Computed values

Crystal	Theory	Remark	Ec − EF at the interface [eV]	EF − Ev at the interface [eV]
single-layer GeSe contacted by TiN(110)	r²SCAN+rVV10 with HSE06 band edges	the sheet didn't stay whole; this method failed a lab check: a barrier's change between two contacts, against spectra	0.915	0.955
single-layer WSSe (S side down) contacted by 1T-TaS₂	r²SCAN+rVV10 with HSE06 band edges	this method failed a lab check: a barrier's change between two contacts, against spectra	1.14	0.788
P63/mmc MnAs(10-10) on Fm-3m CaSe(100)	r²SCAN+rVV10 with HSE06 band edges	this method failed a lab check: a barrier's change between two metals on one substrate	1.96	0.891
monolayer WSe2 on ZrC(100)	r²SCAN+rVV10 with HSE06 band edges	this method failed a lab check: a barrier's change between two contacts, against spectra	0.568	1.18
tetragonal WSi₂(101) contact on cubic InP(110)	r²SCAN+rVV10 with HSE06 band edges	this method failed a lab check: a barrier's change between two metals on one substrate	0.0490	1.33
cubic TiN(100) contact on cubic ZnAl₂O₄(100)	r²SCAN+rVV10 with HSE06 band edges	this method failed a lab check: a barrier's change between two metals on one substrate	2.08	3.96
cubic LaBi(100) contact on tetragonal SnO₂(100), lattice match 2	r²SCAN+rVV10 with HSE06 band edges	this method failed a lab check: a barrier's change between two metals on one substrate	-0.264	3.12
Fd-3m TiW(110) [bcc (110)] on F-43m ZnSe(110)	r²SCAN+rVV10 with HSE06 band edges	this method failed a lab check: a barrier's change between two metals on one substrate	0.336	2.01